DFT results

With TASK, we obtain for a NH-decorated O vacancy near the interface of orthorhombic HfO<sub>2</sub>(100) on an amorphous SiO<sub>2</sub> layer (0.7 Å into the orthorhombic HfO2 from interface 1) (remark: one site in one model; a metastable level in HSE06; the same calculation in HSE06 missed its lab check) a (+1/0) charge transition level above the VBM of orthorhombic HfO<sub>2</sub> of 1.20 eV.

With HSE06, we obtain for an O vacancy near the o-HfO<sub>2</sub>(100)/a-Al<sub>2</sub>O<sub>3</sub> interface (1.3 Å into the amorphous Al2O3 from interface 1, at a site bonded to 3 Al) (remark: one site in one model; a metastable level; this method missed its lab check) a (+1/0) charge transition level above the VBM of orthorhombic HfO<sub>2</sub> of 3.32 eV, a depth of the (+1/0) trap level below the conduction band edge of orthorhombic HfO<sub>2</sub> of 2.71 eV, an E(+1/0) − E<sub>V</sub>, with E<sub>V</sub> of amorphous Al<sub>2</sub>O<sub>3</sub> of 2.95 eV and a trap depth below the conduction band of amorphous Al<sub>2</sub>O<sub>3</sub>, +1/0 transition of 2.49 eV.